Calculated properties

## PuZnPO (R-3m)
r2SCAN results
zz component of the O electric-field-gradient tensor in its principal axis system: -0.82 ×10²¹ V/m²
electric field gradient asymmetry η at the oxygen nucleus: 0.66
absolute value of the nuclear quadrupole coupling constant of oxygen: 0.510 MHz
highest pure quadrupole resonance frequency of oxygen: 0.143 MHz

## C9H10N4O (#2)
r2SCAN+rVV10 results
zz component of the O electric-field-gradient tensor in its principal axis system: 17.0 ×10²¹ V/m²
electric field gradient asymmetry η at the oxygen nucleus: 0.75
absolute value of the nuclear quadrupole coupling constant of oxygen: 10.5 MHz
highest pure quadrupole resonance frequency of oxygen: 2.90 MHz

## AuNaP (#12)
r2SCAN results
zz component of the Na electric-field-gradient tensor in its principal axis system: 1.16 ×10²¹ V/m²
electric field gradient asymmetry η at the sodium nucleus: 0.65
absolute value of the nuclear quadrupole coupling constant of sodium: 2.92 MHz
highest pure quadrupole resonance frequency of sodium: 1.56 MHz
zz component of the P electric-field-gradient tensor in its principal axis system: 6.88 ×10²¹ V/m²
electric field gradient asymmetry η at the phosphorus nucleus: 0.21

## Cr4SbSe8 (R-3m)
r2SCAN results
zz component of the Sb electric-field-gradient tensor in its principal axis system: -6.65 ×10²¹ V/m²
electric field gradient asymmetry η at the antimony nucleus: 0.00
absolute value of the nuclear quadrupole coupling constant of antimony: 87.3 MHz
highest pure quadrupole resonance frequency of antimony: 26.2 MHz